Simulation summary

LAK on r²SCAN geometries predicts that an O atom (bonded to 2 In and 1 Zn; 3.16 Å from the defect) at interstitial H (charge -1; as H on metal; nearest metals Zn at 1.6 Å, Zn at 1.7 Å, Zn at 2.9 Å, Ga at 3.2 Å and In at 3.5 Å) in amorphous 1:1:4 indium-gallium-zinc oxide (remark: such values missed their lab check; a learned potential made the glass; usually not the lowest form at this charge; includes a lasting rearrangement of the glass) has a C_Q(¹⁷O) of 4.47 MHz.
HSE06 on r²SCAN geometries predicts that an O atom (bonded to 2 In, 1 Ga and 1 Zn; 2.95 Å from the defect) at interstitial H (charge -1; as H on metal; nearest metals In at 1.8 Å, In at 1.9 Å, Ga at 2.8 Å, In at 3.4 Å and Ga at 3.5 Å) in amorphous 2:1:1 indium-gallium-zinc oxide (remark: such values missed their lab check; a learned potential made the glass; usually not the lowest form at this charge) has a C_Q(¹⁷O) of -2.10 MHz.
r2SCAN gives an O atom (bonded to 2 In and 2 Zn; 2.75 Å from the defect) at an O vacancy holding one H (charge +1; as H on metal; the missing O was bonded to 3 In and 1 Zn; nearest metals Zn at 2.2 Å, In at 2.2 Å, In at 2.3 Å, In at 2.3 Å and Zn at 3.4 Å) in non-crystalline In-Zn oxide of metal composition In:Zn = 2:1 (remark: such values missed their lab check; a learned potential made the glass) a C_Q(¹⁷O) of -2.95 MHz and a quadrupole asymmetry parameter η of 0.31.
LAK on r²SCAN geometries predicts that an O atom (of a hydroxyl; neighbours In at 2.20 Å (which has 6 O), In at 2.24 Å (6 O); H at 0.970 Å; 0.97 Å from the defect) at interstitial H (charge -1; as a hydroxyl; nearest metals In at 2.6 Å, In at 2.6 Å, In at 3.2 Å, Ga at 3.3 Å and Zn at 3.7 Å) in amorphous In-Ga-Zn oxide (In:Ga:Zn = 3:1:1) (remark: such values missed their lab check; a learned potential made the glass; metals trap two of the electrons, and in HSE06 such forms are almost never as stable as charge +1; the sign means little, as η is near 1) has a C_Q(¹⁷O) of -6.83 MHz and a quadrupole asymmetry parameter η of 0.77.
r2SCAN gives an O atom (of a hydroxyl; neighbours Ga at 1.95 Å (which has 3 O), Zn at 2.26 Å (4 O), In at 2.35 Å (5 O); H at 1.022 Å; 1.02 Å from the defect) at interstitial H (charge -1; as a hydroxyl; nearest metals Zn at 2.3 Å, Ga at 2.3 Å, Zn at 2.6 Å, Zn at 2.7 Å and In at 2.7 Å) in amorphous 4:2:3 indium-gallium-zinc oxide (remark: such values missed their lab check; a learned potential made the glass; metals trap two of the electrons, and in HSE06 such forms are almost never as stable as charge +1) a C_Q(¹⁷O) of -2.46 MHz and a quadrupole asymmetry parameter η of 0.35.
LAK on r²SCAN geometries gives an O atom (bonded to 1 In, 2 Ga and 1 Zn; 3.35 Å from the defect) at interstitial H (charge +1; as a hydroxyl; nearest metals Ga at 2.3 Å, In at 2.5 Å, In at 2.8 Å, In at 3.1 Å and Zn at 3.2 Å) in InGaZnO4 quenched into the amorphous state at 3 K ps⁻¹ (remark: such values missed their lab check; a learned potential made the glass; the sign means little, as η is near 1) a C_Q(¹⁷O) of -1.78 MHz.
r2SCAN predicts that an O atom (bonded to 2 Ga and 2 Zn; 3.70 Å from the defect) at interstitial H (charge -1; as a hydroxyl; nearest metals Ga at 2.4 Å, Ga at 2.4 Å, Ga at 2.5 Å, In at 2.7 Å and In at 2.9 Å) in amorphous In-Ga-Zn oxide (In:Ga:Zn = 1:4:1) (remark: such values missed their lab check; a learned potential made the glass; metals trap two of the electrons, and in HSE06 such forms are almost never as stable as charge +1; includes a lasting rearrangement of the glass) has a C_Q(¹⁷O) of -2.36 MHz and a quadrupole asymmetry parameter η of 0.16.
r²SCAN with semicore states gives an O atom (bonded to 3 In at 2.04 to 2.15 Å) in amorphous In-Ga-Zn oxide (In:Ga:Zn = 10:1:1) (defect-free, quenched sample 2) (remark: such values missed their lab check; a learned potential made the glass) a C_Q(¹⁷O) of 3.70 MHz.
LAK on r²SCAN geometries gives an O atom (bonded to 1 In, 1 Ga and 2 Zn at 1.91 to 2.29 Å) in amorphous In-Ga-Zn oxide (In:Ga:Zn = 2:2:1) (defect-free, quenched sample 4) (remark: such values missed their lab check; a learned potential made the glass) a C_Q(¹⁷O) of -3.40 MHz.
LAK on r²SCAN geometries predicts that an O atom (bonded to 4 In; 2.74 Å from the defect) at an O vacancy holding one H (charge -1; as H on metal; the missing O was bonded to 4 In; nearest metals In at 1.8 Å, In at 2.0 Å, In at 2.6 Å, In at 2.8 Å and In at 3.4 Å) in amorphous 4:1:1 indium-gallium-zinc oxide (remark: such values missed their lab check; a learned potential made the glass; it may ionize in a larger cell; metals trap two of the electrons, and in HSE06 such forms are almost never as stable as charge +1) has a C_Q(¹⁷O) of -3.30 MHz.
LAK on r²SCAN geometries predicts that an O atom (bonded to 3 Ga; 3.09 Å from the defect) at interstitial H (charge +1; as a hydroxyl; nearest metals Ga at 2.5 Å, Ga at 2.6 Å, Ga at 2.6 Å, Ga at 3.2 Å and Ga at 3.3 Å) in Ga2O3 with an amorphous structure (remark: such values missed their lab check; a learned potential made the glass) has a C_Q(¹⁷O) of 5.92 MHz.
HSE06 on r²SCAN geometries predicts that an O atom (bonded to 3 Ga; 2.56 Å from the defect) at an O vacancy holding one H (charge -1; as H on metal; the missing O was bonded to 3 Ga; nearest metals Ga at 1.9 Å, Ga at 2.0 Å, Ga at 2.6 Å, Ga at 3.2 Å and Ga at 3.4 Å) in non-crystalline In-Ga oxide of metal composition In:Ga = 1:5 (remark: such values missed their lab check; a learned potential made the glass; metals trap two of the electrons, and in HSE06 such forms are almost never as stable as charge +1) has a C_Q(¹⁷O) of 5.06 MHz.